[HSE06] hafnium zirconate (space group P1̄, no. 2), F_O defect, ordered alloy, Wyckoff 2i, site environment 1 Hf + 2 Zr + 1 O, d_avg = 2.20 Å: dNN(F–Zr) at q = +1 = 2.17 angstrom, off-center displacement of F (charge state +1) = 0.07 angstrom, dNN(F–Hf) at q = 0 = 2.17 angstrom, off-center displacement of F (charge state 0) = 0.06 angstrom
[DD-RSH-CAM] monoclinic ZrO2 (space group P21/c), interstitial F: dNN(F–Zr) at q = -1 = 2.14 angstrom